Simulation summary

BaMgAg₂Zn₂ [No. 164]
functional: r²SCAN
lightness (L*): 81
CIELAB a* (+ red, − green): 11
b* (CIELAB color): 5
CIELAB chroma: 12

Sc₆NiSi₂ [No. 189]
functional: r²SCAN
lightness (L*): 72
CIELAB a* (+ red, − green): -6
b* (CIELAB color): -3
CIELAB chroma: 7

LaAg₃ [No. 63]
functional: r²SCAN
lightness (L*): 80
CIELAB a* (+ red, − green): 3
b* (CIELAB color): 5
CIELAB chroma: 6

Nb₄Zn₅ [No. 139]
functional: r²SCAN
lightness (L*): 76
CIELAB a* (+ red, − green): 0.00
b* (CIELAB color): 1
CIELAB chroma: 1

hafnium monoboride (HfB) [No. 63]
functional: r²SCAN
lightness (L*): 73
CIELAB a* (+ red, − green): 0.00
b* (CIELAB color): 13
CIELAB chroma: 13

YAgP2 [P4/nmm]
functional: r²SCAN
lightness (L*): 71
CIELAB a* (+ red, − green): -3
b* (CIELAB color): 4
CIELAB chroma: 6

SnTaTe₂ [No. 187]
functional: r2SCAN+rVV10
lightness (L*): 71
CIELAB a* (+ red, − green): 4
b* (CIELAB color): 4
CIELAB chroma: 6

Ba₂Pd₃AgIn₄ [No. 115]
functional: r²SCAN
lightness (L*): 86
CIELAB a* (+ red, − green): -6
b* (CIELAB color): 19
CIELAB chroma: 20

Au₂TiAl [No. 123]
functional: r²SCAN
lightness (L*): 78
CIELAB a* (+ red, − green): -3
b* (CIELAB color): 0.00
CIELAB chroma: 3

TaRh6In5 [Cmmm]
functional: r²SCAN
lightness (L*): 77
CIELAB a* (+ red, − green): -2
b* (CIELAB color): 0.00
CIELAB chroma: 2

CuPtSe₄ [No. 10]
functional: r²SCAN
lightness (L*): 77
CIELAB a* (+ red, − green): -1
b* (CIELAB color): 2
CIELAB chroma: 2

LaYPd₅Ga₂ [No. 123]
functional: r²SCAN
lightness (L*): 79
CIELAB a* (+ red, − green): -1
b* (CIELAB color): 13
CIELAB chroma: 13

TiMoB [No. 63]
functional: r²SCAN
lightness (L*): 79
CIELAB a* (+ red, − green): 0.00
b* (CIELAB color): 2
CIELAB chroma: 2

Zr₃SnN₂ [No. 194]
functional: r²SCAN
lightness (L*): 83
CIELAB a* (+ red, − green): -3
b* (CIELAB color): 5
CIELAB chroma: 6

Tb₂NiAs₂ [No. 194]
functional: r²SCAN
lightness (L*): 70
CIELAB a* (+ red, − green): 1
b* (CIELAB color): 4
CIELAB chroma: 4

Ba₄Ag₃Sn [No. 25]
functional: r²SCAN
lightness (L*): 74
CIELAB a* (+ red, − green): 1
b* (CIELAB color): 11
CIELAB chroma: 11